Simulation summary

1. La2SbH3 (space group P-3m1): r2SCAN atomic volume 18.6 Å^3/atom